{"formula": "β-Si3N4(0001) surface terminated with 6.0 NH2 and 6.0 NH per nm²", "case": "band of the C-C stretch of CH bonded to two C and Hf (the higher in wavenumber of 2 such; 2 modes per cell) at the reacting site after the step N-H* + HfCp(NMe2)3 → N-Hf(C5H5)(NMe2)2* + HNMe2, 1.5 nm² cell", "xc": "PBEsol", "remark": "not checked against measurements; the product may have lower forms", "infrared band strength per cell for out-of-plane polarisation [km/mol]": 0.2}
{"formula": "HfO2(001) (monoclinic, hydroxylated, 7.6 bridging OH/nm²)", "case": "band of the skeletal bend at OH bonded to two Hf (mixed with the antisymmetric Hf-O stretch of OH bonded to two Hf; bend of OH bonded to two Hf; one mode per cell) at the reacting site before the step O-H* + HfCl4 → O-HfCl3* + HCl, 1.1 nm² cell", "xc": "PBEsol", "remark": "not checked against measurements; less sure, as it couples to atoms that were held", "infrared band strength per cell for out-of-plane polarisation [km/mol]": 4.8}
{"formula": "hydroxylated α-Al2O3(0001) (15.3 bridging OH/nm²)", "case": "band of the bend of OH bonded to two Al (the 2nd highest in wavenumber of 3 such; one mode per cell) at the reacting site before the step O-H* + HfCl4 → O-HfCl3* + HCl, 1.4 nm² cell", "xc": "PBEsol", "remark": "not checked against measurements; less sure, as it couples to atoms that were held", "infrared band strength per cell for out-of-plane polarisation [km/mol]": 0.0}
{"formula": "hydroxylated α-cristobalite SiO2(101) (single silanols, 4.9 OH/nm²)", "case": "band of the Si-O stretch of OH bonded to Hf and Si (mixed with the motion of the slab's own bonds; one mode per cell) at the reacting site after the step O-HfCl3* + H2S → O-HfCl2(SH)* + HCl (earlier: HfCl4 binds at O-H and loses Cl as HCl), 1.6 nm² cell", "xc": "PBEsol", "remark": "not checked against measurements; the product may have lower forms", "infrared band strength per cell for out-of-plane polarisation [km/mol]": 51}
{"formula": "otherwise hydrogen-covered germanium (110) face", "case": "band of the rock of SiH3 bonded to Si (2 modes per cell) at the reacting site after the step Si2H6(g) → Si2H5* + H* (at two bonded surface atoms (bare Ge and bare Ge)), 1.4 nm² cell", "xc": "PBEsol", "remark": "not checked against measurements; the product may have lower forms", "infrared band strength per cell for out-of-plane polarisation [km/mol]": 7.8}
{"formula": "clean GaN(10-10)", "case": "band of the bend of OH bonded to Ga (one mode per cell) at the reacting site after the step H2O(g) → OH* + H* (at two bonded surface atoms (bare Ga and bare N)), 1.3 nm² cell", "xc": "PBEsol", "remark": "not checked against measurements; the product may have lower forms", "infrared band strength per cell for out-of-plane polarisation [km/mol]": 45}
{"formula": "(000-1) face of 4H-SiC with each surface carbon capped by a single hydrogen atom", "case": "band of the bend of CH bonded to three Si (mixed with the antisymmetric Si-C stretch of CH bonded to three Si; 11 modes per cell), 1.0 nm² cell", "xc": "r2SCAN+rVV10", "remark": "not checked against measurements", "infrared band strength per cell for out-of-plane polarisation [km/mol]": 0.0}
{"formula": "hydroxylated MgO(111), with 13.1 bridging OH per nm²", "case": "band of the bend of OH bonded to three Mg and Mo (the lower in wavenumber of 2 such; one mode per cell) at the reacting site after the step O-H* + MoO2Cl2 → O-MoO2Cl* + HCl, 0.9 nm² cell", "xc": "r2SCAN+rVV10", "remark": "not checked against measurements; the product may have lower forms", "infrared band strength per cell for out-of-plane polarisation [km/mol]": 0.0}